First-principles data

At the PET-OMat-S (machine-learned potential) level, orthorhombic Ti4Ag3Au5 (#44) (remark: doubtful: the cell and its end members may not have kept one structure) shows a formation energy referenced to the P4/nmm phases of TiAg2 and TiAu2 of -8.495 meV per atom.